- boron carbide in Cm, no. 8: r2SCANh (remark: in the model cell's axes, which needn't be the real crystal's) elastic constant C11 531 GPa, elastic constant C12 98.4 GPa, elastic constant C13 93.2 GPa, elastic constant C33 587 GPa, elastic constant C44 220 GPa, elastic constant C66 202 GPa
- inverse spinel magnesium indium sulfide in Imma, no. 74: MS2 (remark: in the model cell's axes, which needn't be the real crystal's) elastic constant C11 126 GPa, elastic constant C12 38.0 GPa, elastic constant C13 64.5 GPa, elastic constant C33 95.1 GPa, elastic constant C44 41.0 GPa, elastic constant C66 15.5 GPa